DFT results

Calculations on the reaction Ru(chd)(CO)3* → Ru(chd)(CO)2* + CO* on Ru(10-15) (chd: 1,3-cyclohexadiene) with harmonic transition-state theory on r²SCAN+rVV10//rev-vdW-DF2 (remark: the same calculation in rev-vdW-DF2 missed its lab check on barriers; it probably has a faster way to split) yield a log10 of the forward rate coefficient in s⁻¹ at 200 °C of 12.5, a log10 of the forward rate coefficient in s⁻¹ at 300 °C of 12.6, a log10 of the forward rate coefficient in s⁻¹ at 400 °C of 12.7, a log10 of the reverse rate coefficient in s⁻¹ per surface site at 300 °C, for unit coverages of the reacting species of -5.1 and a base-10 logarithm of the reactive sticking coefficient at 300 °C of 0.0.
Calculations on the reaction CH2NH* → CHNH* + H* on Mo(111) with harmonic transition-state theory on rev-vdW-DF2 (remark: this method missed its lab check on barriers) yield a log10 of the forward rate coefficient in s⁻¹ at 200 °C of 8.5, a log10 of the forward rate coefficient in s⁻¹ at 300 °C of 9.3, a log10 of the forward rate coefficient in s⁻¹ at 400 °C of 9.9, a log10 of the reverse rate coefficient in s⁻¹ per surface site at 300 °C, for unit coverages of the reacting species of 6.9 and a base-10 logarithm of the reactive sticking coefficient at 300 °C of 0.0.